Simulation summary

compound, space group, system, theory, remark, result
PbSn, #166, "-3% uniaxial strain along [1-100], other dimensions held", PBEsol, without LO-TO splitting, top optical phonon 166 cm-1
Cd5Cu, #47, -, r2SCAN+D4+SOC, -, density of states within about 0.2 eV of the Fermi level 0.273 states/eV per atom
CdZn5S4Se2, #156, -, MS0, doubtful: the cell isn't fully relaxed, mean electron mass 0.16 m_e
Ti2WMoS2Se6, #25, -2% biaxial strain in the (010) plane, HSE06+D3(BJ), -, calculated band gap 0.0 eV